We ran r²SCAN+rVV10 on triclinic LaSc2NbS6 [P-1] and found that its magnetic moment per atom is 0.00 Bohr magnetons per atom.
We ran DFT-r2SCAN on PdHf2O6 [P212121] and found that its V/N is 11.8 Å3/atom.
When CoPtSn2 [P-3m1] (double counting: fixed, bands: pbesol, kelvin: 600) is calculated with PBEsol+DMFT at 600 K with a fixed double counting, the proportion of states on the magnetic ions at the poorer edge of the DMFT band gap, defined as 0 if the gap is absent or set by a broad band is 0.00 %.
We ran r²SCAN linear response on CoNi3 [Pmma] (transition: Curie) and found that its Curie temperature TC in the mean-field approximation (linear-response method) is 1751 K, its Weiss temperature from linear-response exchange parameters is 1751 K and its spin-wave bandwidth (linear response) is 348 meV.